At the r2SCAN+SOC level, the (100) surface plane of VRuGa [I4mm, tetragonal] (t_film = 10.5 Å) shows a work function φ of 4.19 eV.
According to r2SCAN meta-GGA, NbWCN [Cm, monoclinic] has a unit-cell edge length a of 7.642 Å, a b of 2.941 Å and a c lattice constant of 7.655 Å.
At the DFT (PBEsol) level, a (10-10) slab of Nb2RuAl3 (around 13 Å in thickness, indices relative to the ordered structure's axes) shows a unit-cell edge length a of 5.162 Å, a b of 7.929 Å, an average nearest-neighbour interatomic distance of 2.608 Å and a vertical distance between the top and bottom atoms of 12.18 Å.
According to r2SCAN meta-GGA, the (11-20) surface of FeNi6 [R-3] (9.8 Å film) has a DOS near E_F (about ±0.2 eV) of 0.994 states/eV per atom, a spin polarization near the Fermi level of -69.90 % and a largest local spin magnetic moment μ_spin of 3.213 μB.